[r2SCAN with HSE06's shift] Ge₇As₁₆Se₇₇ glass (at.%) (remark: a learned potential made the glass; this method failed a lab check: Tauc gap, between like materials): theoretical Eg (Tauc) = 1.53 eV
[r2SCAN meta-GGA] (Al₂O₃)₀.₄₈₃(Sc₂O₃)₀.₂₄₁(HfO₂)₀.₂₇₆ glass (remark: a learned potential made the glass): static relative permittivity = 13.0
[r2SCAN meta-GGA] glassy Ta₆₂Cu₂₃Ir₈Pt₇ (at.%) (remark: a learned potential made the glass): volumetric mass density = 15.72 g cm⁻³, mean coordination = 12.5, mean bond length ⟨d⟩ = 2.866 Å, formation energy per atom = -0.0525 eV per atom
[r2SCAN+rVV10] Ge₃₁Sb₃₄Te₃₅ glass (at.%) (remark: a learned potential made the glass): volumetric mass density = 5.766 g cm⁻³, modulus of elasticity = 32.1 GPa, mean coordination = 3.04, mean bond length ⟨d⟩ = 2.740 Å, formation energy per atom = 0.0832 eV per atom
[r2SCAN+rVV10] amorphous Ti44La22Si20Hf14 oxide (remark: a learned potential made the glass): volumetric mass density = 4.977 g cm⁻³, modulus of elasticity = 98.4 GPa, average cation CN = 5.73, mean bond length ⟨d⟩ = 2.090 Å, formation energy per atom = -3.43 eV per atom
[r2SCAN meta-GGA] Ga₂O₃–ZnO glass (83.5 mol% Ga₂O₃, 16.5 mol% ZnO) (remark: a learned potential made the glass): static relative permittivity = 11.5
[r2SCAN meta-GGA] Ge₁₇As₂₀Te₆Se₅₇ glass (at.%) (remark: a learned potential made the glass): static relative permittivity = 9.64
[r2SCAN meta-GGA] ZnO–Ga₂O₃–In₂O₃ glass (79.5 mol% ZnO, 16.9 mol% Ga₂O₃, 3.6 mol% In₂O₃) (remark: a learned potential made the glass): static relative permittivity = 12.2
[r2SCAN meta-GGA] Si₀.₉Mg₀.₁O₁.₂₂N₀.₄₅ glass (remark: a learned potential made the glass): theoretical electronic band gap taking tail states into account = 3.74 eV
[r2SCAN with HSE06's shift] Ge₄₅Sb₂₁Te₃₄ glass (at.%) (remark: a learned potential made the glass): real part of the refractive index at 1550 nm = 5.313
[r2SCAN meta-GGA] Ge₁₄Sb₁₁Te₇₅ glass (at.%) (remark: a learned potential made the glass): static relative permittivity = 37.9
[r2SCAN with HSE06's shift] La₀.₈₈Al₀.₁₂O₀.₈₈N₀.₄₁ glass (remark: a learned potential made the glass): theoretical Eg (Tauc) = 3.05 eV, real part of the refractive index at 633 nm = 2.301
[r2SCAN+rVV10] In₂O₃-WO₃ glass (molar ratio 72.4:27.6) (remark: a learned potential made the glass): volumetric mass density = 7.014 g cm⁻³, modulus of elasticity = 95.4 GPa, average cation CN = 5.73, mean bond length ⟨d⟩ = 2.120 Å, formation energy per atom = -1.89 eV per atom
[r2SCAN meta-GGA] (HfO₂)₀.₇₉₅(Al₂O₃)₀.₂₀₅ glass (remark: a learned potential made the glass): static relative permittivity = 16.4
[r2SCAN with HSE06's shift] Ge₄₇As₁₄Sb₈Te₃₁ glass (at.%) (remark: a learned potential made the glass; this method failed a lab check: Tauc gap, between like materials): theoretical Eg (Tauc) = 0.317 eV
[r2SCAN meta-GGA] amorphous Ge16Se55S18Te11 (remark: a learned potential made the glass): static relative permittivity = 10.0